Simulation summary

compound & space group & system & method & remark & result \\
\hline
Si0.5Ge0.5(100)-2×1 with 1 ML of H (one on every dimer atom) & - & S atom (in F4S, which has no bond to the surface; bonded to 4 F) of reacted SF6 (split into F4S (with no bond to the surface) and 2 × F (on Si)), surface concentration Γ = 0.82 nm⁻² & r2SCAN ΔSCF on r2SCAN+rVV10 geometries & its lab check passed, but had no case like this; one random arrangement of the alloy; other products may be lower; less sure, as electrons probably drifted into a level that the hole pulls down; a charge-transfer final state, so the main line may lie higher & S 2p3/2 BE (vs. E_vac of the adsorbate-free surface, one-point calibration to experiment) 173.82 eV \\
fluorine-doped silicate glass (SiOF) with 7 at% F (Si36F8O68 supercell) & - & reaction Si-O + NH3 → Si-NH2 + H-O of one molecule with one Si-O bond, attack on Si bonded to 4 O, cleaving one typical 1.62 Å bond to O that bridges 2 Si at 141° & PBE0-D3(BJ) on r2SCAN+rVV10 geometries & not checked against measurements; the glass is a bond-switching model & insertion energy of the intact molecule from the gas phase to a site beside the bond in the empty glass -0.40 eV \\
F interstitial in amorphous In-Ga-Zn-O (In:Ga:Zn = 2:3:1) & - & fluoride site in the -1 state, F–cation distances 1.91 Å (Ga), 2.02 Å (Zn), 2.05 Å (Zn), E_F at the CB edge, vs. ½F2 & r²SCAN & a learned potential made the glass; not checked against measurements; one site in one model & E_f (q = -1) -3.42 eV \\
Ir & #225 & F interstitial defect & RPBE & not checked against measurements; may not be converged with the cell's size & formation energy relative to the most stable F site 2.50 eV \\
Re substituting for Mo at the Σ5 (310)[001] symmetric tilt grain boundary in bcc Mo & - & GB area per Re atom 0.31 nm², pulled perpendicular to the GB at 0 K with Poisson contraction suppressed, GBs spaced 13 Å apart in a 52-site bicrystal of minimum transverse size 5.2 Å, strain referred to the length L_0 of the pure bicrystal & r²SCAN & - & distance between the Mo-Mo neighbours that the load stretches most (at the highest stress) 3.37 Å; radius of the largest void, to the nearest nucleus (at the highest stress) 2.4 Å; largest lateral slip between neighbouring atoms (at the highest stress) 0.4 Å \\
Si(100)-(2×1)-H phase with all dimers doubly occupied as H–Si–Si–H & - & band of the C-C stretch of CH bonded to two C and Ru (the higher in wavenumber of 2 such; 2 modes per cell) at the reacting site after the step Si-H* + RuCp2 → Si-Ru(C5H5)* + CpH, in-plane cell area of 1.2 nm² & PBEsol & the product may have lower forms & harmonic freq. (intensity-weighted avg.) 1346 1/cm \\
amorphous indium gallium zinc oxide with an atomic ratio of In:Ga:Zn = 3:2:1 & - & In atom (bonded to 5 O; 2.84 Å from the defect) at an O vacancy (charge +2; the missing O was bonded to 2 In, 1 Ga and 1 Zn; nearest metals Zn at 2.5 Å, In at 2.8 Å, Ga at 2.8 Å, In at 3.3 Å and In at 3.5 Å) & r²SCAN & not checked against measurements; a learned potential made the glass; includes a lasting rearrangement of the glass; without the cell's charged background, about 0.2 eV higher per unit of positive charge; with the core hole its sign may differ & initial-state contribution to the In 1s binding energy shift from the average over In atoms in the defect-free film 0.60 eV; ΔE_B(In 1s, initial state) with respect to the same site in the defect-free cell 0.24 eV \\
α-cristobalite SiO2(101) with 4.9 Cl per nm² & - & aniline adsorbed, 1.63 nm² cell & transition-state theory on ωB97M-V//r2SCAN+rVV10 & not checked against measurements & log10(k_des/s⁻¹) for molecular desorption at 150 °C 12.0; log10(k_des/s⁻¹) for molecular desorption at 250 °C 12.8 \\
isolated Rh adatom at an Ni-alloyed A-type step edge on Rh(111) (Ni in alternate edge sites) & - & - & transition-state theory on RPBE with PBEsol's prefactor & the same calculation in r2SCAN+rVV10 missed its lab check on barriers; the slab's magnetism may be an artefact; the added element's arrangement is assumed; only a scale, as the barrier is under 3 kT & terrace hopping rate per path at 400 °C 1.7e+11 s⁻¹ \\
H adatom on the Si-terminated IrSi(011) surface & - & axes b < a < c, the most weakly bound atom of an adsorbed layer of 10.2 H atoms/nm² (8 per cell), with the others left on the surface, most stable site & rev-vdW-DF2 & - & vibrational wavenumber of H in the frozen host (lowest of its three modes) 577 1/cm; ν_mid(H) (middle of 3 modes, fixed host) 685 1/cm; frequency ν of the stiffest of the three localized H modes with the host held fixed 2072 1/cm \\
loss of one H atom from adsorbed AlH2 to the Ru(0001) surface, leaving AlH* and H* & - & - & RPBE//rev-vdW-DF2 & this method puts whole depositions too far uphill & ΔE of reaction with adsorbates at infinite separation 0.04 eV \\
Au3/Ta(110) & - & unreacted with the surface & r2SCAN+rVV10 & this method missed its lab check & energy of the heaped or upright form less the flat-lying form 1.92 eV \\